First-principles data

At the r²SCAN+rVV10 level, the etch step (*Si)2Si(OH)2 + H2O(g) + H2O(g) → (*Si)Si(OH)3 + *SiH + H2O(g) (H2O breaking the Si-Si back bond, with a second H2O as the proton's relay; once the site has reacted with 1 H2O) on H-covered Si₀.₅Ge₀.₅(100) surface (2×1, 1 H on each dimer atom) (at the Si that starts bonded to O at 1.64, O at 1.65, Si at 2.36 and Si at 2.36 Å, whose 2.36 Å bond breaks, 1.22 nm² cell) (remark: one random arrangement of the alloy) shows a new Si-O bond length in the product of 1.64 Å and a new Si-H bond length in the product of 1.49 Å.
At the BEEF-vdW on rev-vdW-DF2 geometries level, an ordered monolayer of the amine C8H19N (R-NH2 → RNH2*, R = octyl) on uncoated RuAl(110) substrate (3.99 molecules per nm², 1 per cell) (remark: not checked against measurements; r2SCAN+rVV10's magnetism here may be an artefact) shows an average reaction energy per adsorbate (uncoated surface and gas as reference, negative = favourable) of -1.09 eV and a substrate work function before coating of 4.91 eV.
According to HSE06 on r²SCAN+rVV10 geometries, an α-In₂Se₃-type monolayer of GaInSSe₂ with Se-Ga-S-In-Se stacking from the bottom (the polar form is the one with its fourfold metal below, uniform polarization reversal at fixed lattice) (remark: not checked against measurements; may be much lower on another path; not at this method's own saddle) has a ΔE_sw from the polar form of 552.59 meV per 5-atom cell.
According to HSE06 on r²SCAN geometries, an In atom (bonded to 4 O and 1 H; to 5 O without the defect; 1.99 Å from the defect) at interstitial H (charge -1; as H on metal; nearest metals Zn at 1.7 Å, In at 2.0 Å, Ga at 3.0 Å, In at 3.3 Å and Zn at 3.4 Å) in non-crystalline In–Ga–Zn oxide with [In]:[Ga]:[Zn] = 3:2:1 (remark: such values missed their lab check, which had only other elements; a learned potential made the glass; usually not the lowest form at this charge; includes a lasting rearrangement of the glass) has a C_Q(¹¹⁵In) of 226 MHz.
At the rev-vdW-DF2//r²SCAN+rVV10 level, the reaction Ga(CH3)2* + H* → GaCH3* + CH4(g) (elimination from an adsorbed fragment; the group's CH3 leaves with the other site's H, and its Ga atom bonds to that site) at the two atoms of one dimer (Si-Ga(CH3)2 and Si-H) on otherwise H-covered Si(001)-2×1 (2.36 nm² cell) (remark: not checked against measurements) shows an E_a of 1.84 eV and a reverse barrier height measured from the adsorbed product state of 1.17 eV.
At the RPBE at r²SCAN's lattice level, the complex formed by B on the Si site and Si on the Hf site (B(Si)–Si(Hf)) in hafnon (HfO₄Si) (charge -2, Cs symmetry, local vibrational mode: the 2nd highest of 3, mostly of atoms other than the defect's B, in a phonon gap) (remark: its lab check passed, but had no case like this) shows a harmonic vibrational frequency of 787 1/cm.
According to r²SCAN with HSE06 band edges, Ti on the Al site (Ti(Al)) in cubic Al₃InP₄ in P4̄3m (an ordered alloy, with the pure elements as reservoirs) (remark: not checked against measurements) has a defect formation energy with E_F halfway between the VBM and CBM of 0.68 eV and a ground-state defect charge for E_F − E_V = E_g/2 of 0.00 e.
According to transition-state theory on HSE06-D3(BJ)//r²SCAN+rVV10, the reaction O-H* + GaEt3 → O-GaEt2* + C2H6 (first ligand exchange) on amorphous InGaZnO₄ with 6.9 × 10¹⁴ OH groups/cm² (1.16 nm² cell) (remark: r2SCAN+rVV10 missed its lab check on barriers; one patch of a glass that a learned potential made) has a log10 of the rate constant (s⁻¹) for reaction from the adsorbed state at 100 °C of 5.0, a log10 of the rate constant (s⁻¹) for reaction from the adsorbed state at 200 °C of 6.6, a log10 of the rate constant (s⁻¹) for reaction from the adsorbed state at 300 °C of 7.6 and a log10 of the rate constant (s⁻¹) for reaction from the adsorbed state at 400 °C of 8.4.